Computed values

According to WC, K5AuO2I2 in Pbam (at 1 GPa) (remark: doubtful: the result may have an error that comes from the set-up or the analysis) has a directionally averaged hole effective mass (harmonic mean) of 5.942 m0.
According to PET-OMat-S (machine-learned potential), TaTi4N5 in P-6m2, #187 has a formation energy from the elements of -1.4 eV atom⁻¹.
At the PBE level, ZrGeO4 in Cmmm shows a directionally averaged hole effective mass (harmonic mean) of 1.708 m0.
At the PBE0@PBE level, BaAl2ZrO6 in R32, #155 shows a computed direct gap E_g,dir of 5.721 eV.
At the LDA level, zirconium diselenide (ZrSe2) in P21/c, #14 (remark: doubtful: it includes the strain energy of another functional's geometry) shows a formation energy from the elements of -1.3 eV atom⁻¹.
At the PBEsol level, GeSiO4 in Cmmm shows a wavenumber of the lowest-lying optical phonon at the Brillouin zone centre (negative if imaginary) of 181.5 cm-1.
According to PET-OMat-S+D3(BJ) (machine-learned potential), PSe in P-3m1, #164 has a formation energy from the elements of 0.1 eV atom⁻¹.
According to r²SCAN, YScSi2O7 in C2 (+3.6% biaxial strain in the (001) plane) (remark: doubtful: two programs disagree under PBEsol) has a directionally averaged hole effective mass (harmonic mean) of 2.127 m0.